{"compound": "Mo2S3Se", "space_group": "P2/m", "system": "sheet, 2 layers", "method": "DFT (LDA)", "electron affinity [eV]": 4.55}